DFT results

When Mo self-diffusion along the coincidence interface of Mo(110) with bcc Ta(110) (matched at 9:8 surface cells, rotated by 19.5°, Ta strained by 1.1% and 1.1%) is calculated with DFT-r2SCAN (remark: this method missed its lab check; an idealized interface; metastable, as the host can rebuild around the defect; the defect probably lies lower away from the interface; an atom of the conductor has entered the other material), the self-interstitial formation energy in Mo is 8.09 eV.